The reaction Ru(tmm)(CO)3 → Ru(tmm)(CO)2* + CO (Ru(tmm)(CO)3 = tricarbonyl(trimethylenemethane)ruthenium) at a full inhibitor layer of pyridine (bound by pyridine + H* → C5H6N*; 1.4 per nm²), less one molecule per cell, on amorphous TiO$_2$ with 4.1 OH/nm² (1.46 nm² cell, gas at 10 Pa) was studied in transition-state theory on HSE06-D3(BJ)//r2SCAN+rVV10 (remark: not checked against measurements; an unconfirmed saddle; one patch of a glass that a learned potential made; with estimated vibrations), where its log10[k(250 °C)/s⁻¹] for the adsorbed precursor state reacting equals -4.5.
The reaction Mo(CO)6 → Mo(CO)5* + CO at a full inhibitor layer of methanethiol (bound by MeSH + OH* → CH3S* + H2O; 4.5 per nm²), less one molecule per cell, on amorphous Al$_2$O$_3$ with 7.2 OH/nm² (1.11 nm² cell, gas at 10 Pa) was studied in transition-state theory on ωB97M-V//r2SCAN+rVV10 (remark: not checked against measurements; from a constrained structure, not a true saddle; one patch of a glass that a learned potential made; the slab has a lower form; with estimated vibrations), where its log10[k(250 °C)/s⁻¹] for the adsorbed precursor state reacting equals -10.4.
The reaction O-[C6H15Si]* + MoO2Cl2 → O-MoOCl2(O[C6H15Si])* at a full inhibitor layer of butyl(dimethylamino)dimethylsilane (bound by SiMe2(nBu)(NMe2) + H* → SiC6H15* + C2H7N; 2.1 per nm²), less one molecule per cell, on amorphous SiO$_2$ with 4.1 OH/nm² (1.45 nm² cell, gas at 10 Pa) was studied in transition-state theory on ωB97M-V//r2SCAN+rVV10 (remark: not checked against measurements; an unconfirmed saddle; one patch of a glass that a learned potential made; the slab has a lower form; with estimated vibrations), where its log10[k(400 °C)/s⁻¹] for the adsorbed precursor state reacting equals 0.7.
The reaction BuSH → SBu* + H* (by S-H scission; BuSH = butanethiol) on monoclinic HfO$_2$(001) (aminated, bridging NH$_2$: 3.8 nm⁻², bridging OH: 3.8 nm⁻²) (1.06 nm² cell, gas at 10 Pa) was studied in transition-state theory on HSE06-D3(BJ)//r2SCAN+rVV10 (remark: r2SCAN+rVV10 missed its lab check on sticking probabilities; the slab has a lower form; with estimated vibrations), where its log10[k(250 °C)/s⁻¹] for the adsorbed precursor state reacting equals 10.6.
Within transition-state theory on ωB97M-V//r2SCAN+rVV10, the reaction N-[C3H7Cl2Si]* + Hf(NMe2)4 → N-Hf(NMe2)3* + [C3H7Cl2Si]NMe2 (Hf(NMe2)4 = tetrakis(dimethylamido)hafnium) at a full inhibitor layer of trichloro(propyl)silane (bound by Si(nPr)Cl3 + H* → SiC3H7Cl2* + HCl; 2.6 per nm²) on amorphous Si3N4 with 4.3 NH2 and 4.3 NH per nm² (1.16 nm² cell, gas at 10 Pa) (remark: not checked against measurements; from a constrained structure, not a true saddle; its edge-sharing tetrahedra may be unusually reactive; one patch of a glass that a learned potential made; the slab has a lower form; with estimated vibrations) is found to have a log10[k(250 °C)/s⁻¹] for the adsorbed precursor state reacting of -44.7.
Within transition-state theory on optB88-vdW//r2SCAN+rVV10, the reaction Hf(NMe2)4 → Hf(NMe2)3* + NMe2* (Hf(NMe2)4 = tetrakis(dimethylamido)hafnium) on clean Ru(0001) (1.01 nm² cell, gas at 10 Pa) (remark: r2SCAN+rVV10 missed its lab check on sticking probabilities; crowded by its periodic images; with estimated vibrations) is found to have a log10[k(250 °C)/s⁻¹] for the adsorbed precursor state reacting of 7.4.
The reaction Ru(tmm)(CO)3 → Ru(tmm)(CO)2* + CO* (Ru(tmm)(CO)3 = tricarbonyl(trimethylenemethane)ruthenium) at a full inhibitor layer of acetic acid (bound by AcOH → C2H3O2* + ½ H2; 7.4 per nm²) on clean W(110) (1.48 nm² cell, gas at 10 Pa) was studied in transition-state theory on rev-vdW-DF2//r2SCAN+rVV10 (remark: not checked against measurements; from a constrained structure, not a true saddle; with estimated vibrations), where its log10[k(250 °C)/s⁻¹] for the adsorbed precursor state reacting equals -57.3.
The reaction O-H* + MoOCl4 → O-MoCl4(OH)* on amorphous Ta$_2$O$_5$ with 4.7 OH/nm² (1.27 nm² cell, gas at 10 Pa) was studied in transition-state theory on optB88-vdW//r2SCAN+rVV10 (remark: r2SCAN+rVV10 missed its lab check on sticking probabilities; includes a surface proton's move; one patch of a glass that a learned potential made; the slab has a lower form; with estimated vibrations), where its log10[k(250 °C)/s⁻¹] for the adsorbed precursor state reacting equals 5.8.
Within transition-state theory on HSE06-D3(BJ)//r2SCAN+rVV10, the reaction Hf(MeCp)2Me(OMe) → Hf(MeCp)2(OMe)* + Me* (opening one of the surface's Si-Si bonds; Hf(MeCp)2Me(OMe) = methoxo(methyl)bis(methylcyclopentadienyl)hafnium) on Si(100)-(2×1) with two H per dimer, one on each dimer atom (1.18 nm² cell, gas at 10 Pa) (remark: r2SCAN+rVV10 missed its lab check on sticking probabilities; from a constrained structure, not a true saddle; with estimated vibrations) is found to have a log10[k(250 °C)/s⁻¹] for the adsorbed precursor state reacting of -0.3.
The reaction O-H* + MoCl5 → O-MoCl4* + HCl at a full inhibitor layer of butylphosphonic acid (bound by BuPO3H2 + OH* → PC4H10O3* + H2O; 4.5 per nm²), less one molecule per cell, on hydroxylated ZrO$_2$($\bar{1}$11) in the monoclinic phase, with 4.5 bridging OH/nm² (1.33 nm² cell, gas at 10 Pa) was studied in transition-state theory on optB88-vdW//r2SCAN+rVV10 (remark: not checked against measurements; an unconfirmed saddle; the reference layer relaxed to a lower form; with estimated vibrations), where its log10[k(400 °C)/s⁻¹] for the adsorbed precursor state reacting equals -0.2.
Within transition-state theory on optB88-vdW//r2SCAN+rVV10, the reaction Ru(tmm)(CO)3 → Ru(tmm)(CO)2* + CO (Ru(tmm)(CO)3 = tricarbonyl(trimethylenemethane)ruthenium) on wurtzite CoO(0001) with 5.7 bridging OH per nm² (a model of cobalt's native oxide) (1.40 nm² cell, gas at 10 Pa) (remark: r2SCAN+rVV10 missed its lab check on sticking probabilities; a lower path may exist; this method nearly closes the oxide's gap) is found to have a log10[k(250 °C)/s⁻¹] for the adsorbed precursor state reacting of 0.4.
Within transition-state theory on optB88-vdW//r2SCAN+rVV10, the reaction thiophene → C4H3S* + H* (by C-H scission, with the H going to the surface's N) on bare TiN(100) (1.16 nm² cell, gas at 10 Pa) (remark: r2SCAN+rVV10 missed its lab check on sticking probabilities; its electronic state is in doubt; with estimated vibrations) is found to have a log10[k(250 °C)/s⁻¹] for the adsorbed precursor state reacting of -0.3.
The reaction TaCl5 → TaCl4* + Cl* at a full inhibitor layer of butanethiol (bound by BuSH → C4H9S* + ½ H2; 6.1 per nm²), less one molecule per cell, on clean Cu(111) (1.48 nm² cell, gas at 10 Pa) was studied in transition-state theory on rev-vdW-DF2//r2SCAN+rVV10 (remark: not checked against measurements; with estimated vibrations), where its log10[k(400 °C)/s⁻¹] for the adsorbed precursor state reacting equals 3.5.
Within transition-state theory on rev-vdW-DF2//r2SCAN+rVV10, the reaction Ru(EtCp)2 → Ru(EtCp)* + EtCp* (Ru(EtCp)2 = bis(ethylcyclopentadienyl)ruthenium) at a full inhibitor layer of 3-hexyne (bound by hexyne → C6H9* + ½ H2; 3.3 per nm²), less one molecule per cell, on clean Mo(110) (1.54 nm² cell, gas at 10 Pa) (remark: not checked against measurements; from a constrained structure, not a true saddle; the inhibitors move aside, over an unknown barrier; with estimated vibrations) is found to have a log10[k(250 °C)/s⁻¹] for the adsorbed precursor state reacting of -2.3.
The reaction [C2H3O2]* + Hf(NMe2)4 → NMe2* + [C2H3O2]Hf(NMe2)3 (Hf(NMe2)4 = tetrakis(dimethylamido)hafnium) at a full inhibitor layer of acetic acid (bound by AcOH + OH* → C2H3O2* + H2O; 3.4 per nm²) on amorphous WO$_3$ with an OH density of 4.1 nm⁻², as a model of native W oxide (1.46 nm² cell, gas at 10 Pa) was studied in transition-state theory on optB88-vdW//r2SCAN+rVV10 (remark: not checked against measurements; from a constrained structure, not a true saddle; may be too low, as electrons probably enter the slab's coarsely sampled conduction band; one patch of a glass that a learned potential made; with estimated vibrations), where its log10[k(250 °C)/s⁻¹] for the adsorbed precursor state reacting equals -6.2.
Within transition-state theory on ωB97M-V//r2SCAN+rVV10, the reaction Ge-H* + Si2H6 → Ge-SiH3* + SiH4 on Si0.5Ge0.5(100)-(2×1), with one H on each dimer atom (1.22 nm² cell, gas at 10 Pa) (remark: r2SCAN+rVV10 missed its lab check on sticking probabilities; one random arrangement of the alloy; with estimated vibrations) is found to have a log10[k(250 °C)/s⁻¹] for the adsorbed precursor state reacting of -11.8.